DFT results

Compound & Space group & System & Theory & Remark & Result \\
\hline
RuNi$_{2}$Cu & R3m & (11-20) facet, 5.1 Å slab & r2SCAN & - & nearest-neighbor distance averaged over all atoms 2.393 Å; slab thickness d between the centres of the outermost atoms 3.696 Å; minimum distance between any two atoms 2.336 Å \\
defect chalcopyrite MnGa$_{2}$Se$_{4}$ & - & Al$_{Mn}$, substituted fraction x = 1/5 & vdW-DF-cx & - & net magnetic moment of the simulation cell (spin only) 19.07 μB; highest spin magnetic moment among all atomic sites 4.260 μB \\
Cd2ZnTe3 & P1 & V substituting for Zn (site 2 of 2), 1 in 4 & LDA & doubtful: the moment doesn't fit the electron count, so bands are partly filled on this k-mesh & net magnetic moment of the simulation cell (spin only) 2.889 μB; highest spin magnetic moment among all atomic sites 3.063 μB \\
RuCo$_{3}$ & P-3m1 & - & HSE06 & - & computed VBM–CBM gap 0.0 eV \\